Task: estimate the HSE06 ΔSCF on r2SCAN+rVV10 geometries result for a Zr atom (in C2H6NZr; bonded to N, and to 4 O of the surface) of the adsorbed product of the step O-H* + (O)2Zr(NMe2)2* → (O)3Zr(NMe2)* + HNMe2 (earlier: Zr(NMe2)4 binds at O-H and loses NMe2 as HNMe2, then the grafted group loses NMe2 as HNMe2 to another O-H) on amorphous SiO2 surface at a coverage of 4.1 OH per nm² (surface concentration Γ = 0.69 nm⁻²) (remark: not checked against measurements; one small patch, and a learned potential made the glass; the surface is metastable, as it has a lower form; the product may have lower forms; less sure for a transition metal in a compound).
Answer: core-level Zr 3d5/2 binding-energy shift relative to Zr bonded to 4 N in gaseous Zr(NMe2)4 2.56 eV